{"formula": "orthorhombic MoCoSi", "sg": "Pnma, orthorhombic", "xc": "DFT-PBEsol", "formation energy [eV atom⁻¹]": -0.55}